Simulation summary

Crystal	System	Functional	Remark	Result
SiO₂(101) (α-cristobalite, 4.9 single silanols/nm²)	band of the bend of OH bonded to Si (mixed with the Si-O stretch of OH bonded to Si; motion of the slab's own bonds; the lower in wavenumber of 2 such; 2 modes per cell) at the reacting site before the step O-HfCl3* + Me2NNH2 → O-HfCl2(NHNMe2)* + HCl (earlier: HfCl4 binds at O-H and loses Cl as HCl), 1.6 nm² cell	rev-vdW-DF2	such values missed their lab check in r2SCAN+rVV10; less sure, as it couples to atoms that were held	ω_harm (intensity-weighted mean) 844 cm⁻¹
NH₂/NH-terminated β-Si₃N₄(0001) (6.0 NH₂ nm⁻², 6.0 NH nm⁻²)	band of the scissor of NH2 bonded to Si (2 modes per cell) at the reacting site after the step N-H* + Ru(EtCp)(dmpd) → N-Ru(EtCp)* + Hdmpd (dmpd = 2,4-dimethylpentadienyl), 1.5 nm² cell	r2SCAN+rVV10	such values missed their lab check in r2SCAN+rVV10; the product may have lower forms	ω_harm (intensity-weighted mean) 1510 cm⁻¹; harmonic band position after H → D exchange 1134 cm⁻¹